Calculated properties

4H-ZnS [P63mc], (10-10) surface, 16.7 Å thick film; SCAN; calculated smallest direct gap 2.226 eV [observed: bulk ZnS (4H, P63mc): band gap = 3.85 eV]
ordered Cd0.5Zn0.5O [R3m], (11-20) surface, 3.4 Å thick film; DFT (r2SCAN); calculated energy band gap 1.91 eV
LiHg2Bi [Fm-3m], neutral Li-on-Hg antisite defect (LiHg), supercell size: 32 atoms, reference: pure elements; DFT (PBEsol); formation energy E_f -0.47 eV
2H-SnS2 [P-3m1], sheet, 3 layers; PBE+D3(BJ); electron affinity 5.24 eV [observed: SnS2 (P-3m1): electron affinity = 4.24 eV]
SrFeCO2 [P4/mmm], Ni-for-Fe substitution (NiFe), 1/6 substitution; DFT (PBE); near-Fermi-level density of states (DOS, window half-width ≈ 0.4 eV) 0.395 states/eV per atom; degree of spin polarisation around EF -11.99 %; net spin magnetic moment per cell 6.806 μ_B; highest spin moment of any atom 2.014 μ_B
ordered PbTe0.5S0.5 [R-3m], (11-20) surface, 4.4 Å thick film; HSEsol; calculated smallest direct gap 2.186 eV
In2GaAl3N6 [P3m1], Se substituting for N (site 6 of 6), 16.7% Se; DFT (r2SCAN) (remark: doubtful); net spin magnetic moment per cell 0.120 μ_B; highest spin moment of any atom 0.078 μ_B
Ta2CSe [Imm2]; PET-OMat-S (machine-learned potential); shear modulus (VRH average) 125.9 GPa; Young's modulus (Voigt–Reuss–Hill average) 313.8 GPa; νH 0.246; longitudinal acoustic velocity (polycrystalline average) 5.399 km s⁻¹; polycrystalline transverse sound velocity 3.132 km s⁻¹; θD from elastic constants 422.9 K
InGaSb2 [P3m1], (11-20) surface, 4.5 Å film; DFT (PBEsol); electron affinity 3.82 eV
hexagonal-diamond Ge, (11-20) surface, 8.0-Å-thick slab passivated with hydrogen; PBE+rVV10L; electron affinity 3.26 eV
ordered Cd0.2Zn0.8O [Cm], neutral O-site vacancy (VO) (site 2 of 5), cell size N_atoms = 30; DFT (PBE); average outward displacement of the defect's nearest neighbors -0.146 Å; largest displacement magnitude among host-lattice atoms 0.424 Å
Pt2Ga3 [P-3m1], (0001) surface, 15.6 Å thick film; MACE-MPA-0 (machine-learned potential); surface energy per unit area 0.93 J/m2
YCuAs2 [P4/nmm], Si-for-As substitution (SiAs) (8-fold site), 1/16 substitution; DFT (PBEsol); near-Fermi-level density of states (DOS, window half-width ≈ 0.4 eV) 0.213 states/eV per atom
CaY2Te3Se [Pm]; DFT (PBEsol); average electron effective mass 0.34 m0
WMoS4 [Cm], sheet, 1 layer; PBE+D3(BJ); E_f -0.90 eV/atom
ordered Ge0.5Si0.5O2 [Pmn21], (010) surface, 17.3 Å thick film; DFT (PBEsol); mean nearest-neighbor separation 1.802 Å; vertical distance between the film's topmost and bottommost nuclei 17.04 Å; shortest interatomic distance 1.768 Å